First-principles data

reaction between adsorbed Al(CH$_3$CH(CH$_2$)CH$_3$)2 and adsorbed TaF$_5$ yielding Al(CH$_3$CH(CH$_2$)CH$_3$)2F and TaF$_4$ adsorbates on aluminum-terminated Al$_3$Ta(110) by RPBE//rev-vdW-DF2 (remark: this method puts whole depositions too far uphill) => energy change of the surface reaction, each species adsorbed on its own -0.90 eV
hydroxyl-covered ($\bar{1}$11) face of monoclinic-phase HfO$_2$ with 2.3 singly coordinated and 2.3 bridging OH species per nm², reaction O-H* + Hf(NMe2)4 → O-Hf(NMe2)3* + HNMe2 (Hf(NMe2)4 = tetrakis(dimethylamido)hafnium), 1.31 nm² cell by ωB97M-V//r²SCAN+rVV10 (remark: not checked against measurements) => energy change of reaction from isolated reactants to adsorbed products -3.42 eV, reaction energy from the separated reactants to the separated products -2.85 eV, desorption energy of the gaseous by-product 0.58 eV
elementary step TaNF$_3$* → TaNF$_2$* + F* on the N-terminated (10$\bar{1}$1) surface of ε-phase TaN by rev-vdW-DF2 (remark: this method puts whole depositions too far uphill) => energy change of the surface reaction, each species adsorbed on its own -0.57 eV
loss of the cyclic C(CHCH$_3$)CHCHCHCH ligand from adsorbed Ir(cyclo-C(CHCH$_3$)CHCHCHCH) to the Ir(211) surface, leaving Ir* by rev-vdW-DF2 (remark: this method puts whole depositions too far uphill) => energy change of the surface reaction, each species adsorbed on its own 0.41 eV
the reaction Si2H6* + F* → SiH3SiH2* + HF* on Si-terminated Mo3Si(110) by optB88-vdW//rev-vdW-DF2 (remark: not checked against measurements; an adsorbate has partly split) => energy change of the surface reaction, each species adsorbed on its own 0.77 eV
NH$_2$* + O* → NH* + OH* on Al$_3$Sc(111) (Al/Sc termination) by rev-vdW-DF2 (remark: not checked against measurements) => energy change of the surface reaction, each species adsorbed on its own 0.53 eV
reaction Ti(CH3CH(CH3)O)4(NH)* → Ti(CH3CH(CH3)O)3(NH)* + CH3CH(CH3)O* on N/Ti-terminated TiN(100) by r²SCAN+rVV10//rev-vdW-DF2 (remark: this method puts whole depositions too far uphill) => energy change of the surface reaction, each species adsorbed on its own 0.05 eV
the reaction CHC* → CH* + C* on Al-terminated γ-TiAl(110) by rev-vdW-DF2 (remark: not checked against measurements) => energy change of the surface reaction, each species adsorbed on its own -0.14 eV
bare tungsten(110), reaction Hf(NMe2)4 → C8H23HfN4* + H* (by C-H scission; Hf(NMe2)4 = tetrakis(dimethylamido)hafnium) at a full inhibitor layer of acetylacetone (enol) (bound by Hacac → C5H7O2* + ½ H2; 2.7 per nm²), 1.48 nm² cell by r²SCAN+rVV10 (remark: not checked against measurements; a product has no bond to the surface, and might desorb) => energy change of reaction from isolated reactants to adsorbed products 0.07 eV
reaction RuO(cymene)* → RuO* + cymene* on Ru(10-15), cymene: p-cymene by r²SCAN+rVV10//rev-vdW-DF2 (remark: this method puts whole depositions too far uphill; a bond is so stretched that an adsorbate may be little more than its pieces) => energy change of the surface reaction, each species adsorbed on its own -0.48 eV
Si0.5Ge0.5(100), with OH on each dimer's Si and H on its Ge, on alternate sides of the row, reaction O-H* + Hf(NMe2)4 → O-Hf(NMe2)3* + HNMe2 (first ligand exchange), 1.22 nm² cell by ωB97M-V//r²SCAN+rVV10 (remark: not checked against measurements; one random arrangement of the alloy) => reaction energy from separated reactants to separated products -1.59 eV, product-complex energy relative to the separated reactants (products adsorbed, not yet desorbed) -2.59 eV, desorption energy of the gaseous product 1.01 eV
chlorine transfer from ScCl$_2$* to the Sc/Si-terminated ScSi(010) surface (c < a < b axis convention) to give ScCl* and Cl* by r²SCAN+rVV10//rev-vdW-DF2 (remark: this method puts whole depositions too far uphill; the program warned about an electronic state) => energy change of the surface reaction, each species adsorbed on its own 0.85 eV
reaction H$_2$* + Cl* → HCl* + H* on Al/Ir-terminated IrAl(110) by optB88-vdW//rev-vdW-DF2 (remark: not checked against measurements) => energy change of the surface reaction, each species adsorbed on its own 0.23 eV
reaction Ru(cyclo[CH2CHCHCHCHCH])(C6H6)* → Ru(C6H6)* + cyclo[CH2CHCHCHCHCH]* on Ru/Si-terminated CsCl-type RuSi(110) by optB88-vdW//rev-vdW-DF2 (remark: this method puts whole depositions too far uphill) => energy change of the surface reaction, each species adsorbed on its own -1.30 eV
CCHCHO* + O* -> CCHCO* + OH* on Co (0001) by rev-vdW-DF2 (remark: not checked against measurements) => energy change of the surface reaction, each species adsorbed on its own 0.31 eV
a-SiO$_2$ (4.1 OH/nm²), reaction EtSH → SEt* + H* (by S-H scission, opening one of the surface's Si-O bonds; EtSH = ethanethiol), 1.45 nm² cell by rev-vdW-DF2//r²SCAN+rVV10 (remark: not checked against measurements; one patch of a glass that a learned potential made; the slab has a lower form) => energy change of reaction from isolated reactants to adsorbed products 0.04 eV
CHCHC(O)CHCC* + O* -> CCHC(O)CHCC* + OH* on Rh (211) by RPBE//rev-vdW-DF2 (remark: not checked against measurements) => energy change of the surface reaction, each species adsorbed on its own -0.56 eV
elementary step Ti(C$_2$H$_4$)F$_3$* + * → TiF$_3$* + C$_2$H$_4$* on Al-terminated Al$_3$Ti(110) by optB88-vdW//rev-vdW-DF2 (remark: this method puts whole depositions too far uphill) => energy change of the surface reaction, each species adsorbed on its own 0.70 eV
reaction Ti(CH3)2Cp2* → Ti(CH2)(CH3)Cp2* + H* on Si-terminated TiSi(210) (axes b < c < a) by r²SCAN+rVV10//rev-vdW-DF2 (remark: this method puts whole depositions too far uphill) => energy change of the surface reaction, each species adsorbed on its own -0.41 eV
reaction C2H2* → 2 CH* on Ni/Si-terminated NiSi(010) (axes b < a < c) by rev-vdW-DF2 (remark: not checked against measurements) => energy change of the surface reaction, each species adsorbed on its own 0.01 eV
the reaction CH3CCH2* + O* → CH3CCH* + OH* on Mo(110) by optB88-vdW//rev-vdW-DF2 (remark: not checked against measurements) => energy change of the surface reaction, each species adsorbed on its own -0.06 eV
reaction MoH2Cp2* + H* → MoHCp2* + H2* on Si-terminated tetragonal MoSi2(112) by optB88-vdW//rev-vdW-DF2 (remark: this method puts whole depositions too far uphill) => energy change of the surface reaction, each species adsorbed on its own 0.11 eV
bare copper(111), reaction PhNMe2 → C8H10N* + H* (by C-H scission; PhNMe2 = N,N-dimethylaniline), 0.88 nm² cell by rev-vdW-DF2//r²SCAN+rVV10 (remark: not checked against measurements) => energy of the adsorbed products relative to the separated reactants, with surface annealing -0.33 eV
reaction TiCpCl3* + H* → TiCpCl2* + HCl* on Si-terminated C54-TiSi2(111) by RPBE//rev-vdW-DF2 (remark: this method puts whole depositions too far uphill) => energy change of the surface reaction, each species adsorbed on its own 1.03 eV
Nb(110) with 3.3 F per nm² on its terrace, etch step *NbOF2 + *F → NbOF3(g) (the Nb is an adatom, and takes F from the terrace), 1.23 nm² cell by r²SCAN+rVV10 (remark: not checked against measurements; its electronic state is in doubt) => reaction energy including product desorption 3.91 eV, surface reaction energy before product desorption 0.44 eV, product desorption energy 3.47 eV, E$_{rxn}$ to the adsorbed product (lowest-energy configuration found) 0.21 eV
Si(111) with one H bonded to every outermost Si atom, etch step (*Si)3SiCl + Cl2(g) → (*Si)2SiCl2 + *SiCl (Cl2 breaking the Si-Si back bond), 1.15 nm² cell by r²SCAN+rVV10 (remark: not checked against measurements; a ligand bridges two atoms, which the equation doesn't show; other bonds change too) => reaction energy relative to the separated reactants -0.28 eV
reaction Ni(Me-amd)* → Ni* + Me-amd* on Al/Ni-terminated NiAl(110) precovered with 12.8 Al per nm², 0.94 nm² cell, Me-amd: N,N'-dimethylacetamidinate by RPBE//rev-vdW-DF2 (remark: this method puts whole depositions too far uphill) => energy change of the surface reaction, each species adsorbed on its own 0.22 eV
otherwise H-terminated 4H-SiC(0001) with bilayer steps, reaction H(g) + SiH2Cl* → SiH2* + HCl(g) (abstraction by a radical) at a surface C atom at a step's edge, a neighbouring C bears H, 2.62 nm² cell by rev-vdW-DF2//r²SCAN+rVV10 (remark: not checked against measurements; other bonds change too) => reaction energy from separated reactants to separated products -0.34 eV
H-covered Si(001)-(2×1) having one Ga atom as the nearest non-bonded neighbour of the reaction site among equivalent top-layer sites, reaction H* + H* → H2(g) (recombinative desorption) at the two atoms of one dimer (Si-H and Si-H), no H on Ga, 2.36 nm² cell by r²SCAN+rVV10 (remark: not checked against measurements) => ΔE$_{rxn}$ (separated products) 2.17 eV, ΔE$_{rxn}$ (adsorbed products, before desorption) 2.13 eV, desorption energy of the gaseous product 0.04 eV
borophosphosilicate glass (Si$_{28}$B$_6$P$_4$O$_{75}$, B:P:Si = 3:2:14), reaction B-O + H2O → B-OH + H-O of one molecule with one B-O bond, at one 1.36 Å bond picked for a low product, with the attacked B bonded to 3 O, and the leaving O to 1 B and 1 Si at an angle of 149° to the bond by r²SCAN+rVV10 (remark: this method missed its lab check on reaction energies; the glass is a bond-switching model; other bonds change too) => energy of the product minus that of the free molecule plus the empty glass -0.92 eV
W native oxide, modeled as a-WO$_3$ with 4.1 OH/nm², reaction [C4H9S]* + MoO2Cl2 → Cl* + [C4H9S]MoO2Cl at a full inhibitor layer of butanethiol (bound by BuSH + OH* → C4H9S* + H2O; 4.1 per nm²), 1.46 nm² cell by r²SCAN+rVV10 (remark: not checked against measurements; one patch of a glass that a learned potential made) => energy change of reaction from isolated reactants to adsorbed products -0.47 eV
reaction Mo((CH3)3CN)(NH3)* → Mo((CH3)3CN)* + NH3* on Mo/N-terminated β-Mo2N(001) by RPBE//rev-vdW-DF2 (remark: this method puts whole depositions too far uphill; the program warned about an electronic state) => energy change of the surface reaction, each species adsorbed on its own -0.07 eV